Calculated properties

Calculations on inverse perovskite InSc$_3$N (-3% uniaxial strain along [111], other dimensions held) with mBEEF yield a DOS within ~0.2 eV of E$_F$ of 0.474 states/eV per atom, an E$_{strained}$ − E$_{unstrained}$ of 12.43 meV/atom and a uniaxial stress (tension positive) of -6.932 GPa. With OFR2, we obtain for trigonal MoTaS$_3$Te (space group P3m1, no. 156) (+2% biaxial strain in the (0001) plane) a DOS within ~0.2 eV of E$_F$ of 0.320 states/eV per atom, a spin polarization near E$_F$ of -4.93 % and a largest on-site spin moment of 0.379 μ_B. Calculations on SrNi3ZnAl (space group P2/m) with r2SCAN+SOC yield a DOS within ~0.2 eV of E$_F$ of 0.552 states/eV per atom. Calculations on CaAl3Zn (space group I4mm) (on the lattice of CaMg3Zn) with LAK yield a DOS within ~0.2 eV of E$_F$ of 0.250 states/eV per atom. With r²SCAN, we obtain for WIr (space group I41/amd) a DOS within ~0.2 eV of E$_F$ of 0.748 states/eV per atom, a mean carrier speed at the Fermi energy of 5.048 10⁵ m/s, a free-carrier plasma energy averaged over all directions of 6.393 eV, an intraband plasma energy for polarisation parallel to the basal plane of 5.947 eV, a ħω_p,c of 7.203 eV and a ⟨ρλ⟩ (orientational average) of 7.136 10⁻¹⁶ Ω m². With r2SCAN+rVV10, we obtain for cubic AlGaNi (space group F$\bar{4}$3m, no. 216) (on the lattice of CuGaAl) a DOS within ~0.2 eV of E$_F$ of 0.417 states/eV per atom, a mean carrier speed at the Fermi energy of 9.478 10⁵ m/s and a largest on-site spin moment of 0.000 μ_B. Calculations on trigonal Ga$_2$Ni$_3$Mn (space group P$\bar{3}$m1, no. 164) (+1.5% biaxial strain in the (0001) plane) with MS-PBEl yield a DOS within ~0.2 eV of E$_F$ of 0.592 states/eV per atom, a spin polarization near E$_F$ of -26.02 % and a largest on-site spin moment of 3.748 μ_B. Calculations on orthorhombic CuIrHf (space group Cmcm, no. 63) with HSEsol+SOC yield a DOS within ~0.2 eV of E$_F$ of 0.447 states/eV per atom. With r²SCAN, we obtain for orthorhombic Nb$_5$Ti (space group Cmmm, no. 65) (at 10 GPa) a DOS within ~0.2 eV of E$_F$ of 1.399 states/eV per atom. With HSE03, we obtain for CaMgZn2Cd (space group I-4m2) a DOS within ~0.2 eV of E$_F$ of 0.461 states/eV per atom. Calculations on tetragonal ZnAu$_2$Sc$_3$ (space group P4/mmm, no. 123) with LDA yield a DOS within ~0.2 eV of E$_F$ of 0.773 states/eV per atom. With r²SCAN, we obtain for rhombohedral NiNa$_2$O$_2$ (space group R$\bar{3}$m, no. 166) a DOS within ~0.2 eV of E$_F$ of 0.429 states/eV per atom, a spin polarization near E$_F$ of 76.71 % and a largest on-site spin moment of 1.352 μ_B.